{"formula": "In₂Au₆SnSb", "sg": "Pmm2, orthorhombic", "xc": "PET-MAD-S 1.6 (machine-learned potential)", "polycrystalline shear modulus in the Voigt-Reuss-Hill approximation [GPa]": 16.94, "aggregate Young's modulus Y (VRH) [GPa]": 47.56, "highest zone-center phonon frequency of the computed cell [1/cm]": 162.8, "energy relative to the composition-weighted average of InAu₃Sn and InAu₃Sb in their Pmmn forms [meV/atom]": -1.255, "Poisson's ratio from the Hill-averaged bulk and shear moduli": 0.404, "longitudinal wave velocity of the polycrystalline aggregate [km/s]": 2.857}